Calculated properties

With PET-MAD-S 1.6 (machine-learned potential), we obtain for a (110)-oriented surface of bcc tantalum (13.9-Å-thick slab) a surface formation energy of 2.51 J/m2. In experiments on Ta (Im-3m), the mean surface energy is 2.5 J/m² (solid at melting point).
Calculations on Mg at the Ag position (Mg_Ag) in LiAg₃Cl₄ in No. 215 (Mg doping level: 8.33%) with DFT-PBE yield a unit cell dimension a of 5.923 angstrom, a mean dopant-site bond length (CN = 4) of 2.388 angstrom and a volume change per atom of 0.421 %.
With HSE06@PBE, we obtain for a (110)-oriented surface of CdTe (cadmium telluride) (9.1-Å-thick slab) an IP of 5.69 eV. When it is measured, the ionisation energy is 5.79 eV (single crystal, (110) face, 1x1 surface).
With EAM (force field), we obtain for a (010)-oriented surface of NiAgCu₄ in No. 8 (5.5-Å-thick slab) a surface formation energy of 1.45 J/m2.
Calculations on a (112̄0)-oriented surface of AgGaNBr in No. 160 (10.0-Å-thick slab) with DFT-PBE yield an IP of 6.22 eV.
With RPBE+D3, we obtain for a (112̄0)-oriented surface of ordered InP₀.₅Sb₀.₅ in No. 166 (3.9-Å-thick slab) (remark: doubtful) a work function φ of 4.30 eV.
Calculations on TaN (tantalum nitride) in No. 194 with rev-vdW-DF2 yield a mean density of states in a window of roughly ±0.4 eV centred on E_F of 0.244 states/eV per atom.
Calculations on TaTiS₂Se₂ in No. 12 with DFT (r2SCAN) yield a mean density of states in a window of roughly ±0.2 eV centred on E_F of 0.380 states/eV per atom.
Calculations on GaB₅As₆ in No. 8 with DFT-PBE yield a m_h* (harmonic average over directions) of 0.263 mₑ.
With DFT (r2SCAN), we obtain for a neutral Te vacancy (site 8 of 9) in a sheet of Bi2Sb4Te9 (30-atom cell) (remark: doubtful) an IP of 5.07 eV.
Calculations on Y at the Zr position (Y_Zr) (8-fold site) in Zr₃GeO₈ in No. 121 (substitution level 1/6) with DFT-PBEsol yield a unit cell dimension a of 5.032 angstrom, a c of 10.53 angstrom, a mean dopant-site bond length (CN = 8) of 2.303 angstrom and a volume change per atom of 2.666 %.
With DFT-PBE, we obtain for the (110) surface of HfSiO4 in F-43m (11.7 Å film) a mean distance to the closest neighbouring atom of 1.688 angstrom, a film thickness measured between the outermost atomic centers of 11.07 angstrom and a minimum interatomic distance of 1.559 angstrom.
Calculations on cadmium tin phosphide chalcopyrite with PET-MAD-S 1.6 (machine-learned potential) yield an isotropic shear modulus μ (Hill approximation) of 26.07 GPa, a Hill-averaged Young's modulus of 68.48 GPa, a c11 of 82.87 GPa, a c12 of 50.87 GPa, a c13 of 50.90 GPa and a c33 of 80.37 GPa.
With MACE-MPA-0 (machine-learned potential), we obtain for a (110)-oriented surface of Ti₂N₂O in No. 36 (10.4-Å-thick slab) (remark: doubtful: the cells may differ in a second way, such as a distortion that only some of them made, so their differences needn't come from the stated change) a surface formation energy of 0.57 J/m2.
Calculations on BaTiO₃ (BTO) in No. 221 with DFT (LDA) yield a D_calc of 6.357 g cm⁻³, a mean distance to the closest neighbouring atom of 2.130 angstrom, a unit cell dimension a of 3.935 angstrom and an average distance between Ba and its 8 nearest neighbours of 2.782 angstrom. As measured, it has a density of 6 g/cm³ (cubic perovskite) and a = 4.01 Å (cubic, above 120 C).
Calculations on Al₂In₂Sb₃N in No. 35 with MS2 (remark: doubtful) yield a mean density of states in a window of roughly ±0.4 eV centred on E_F of 0.245 states/eV per atom.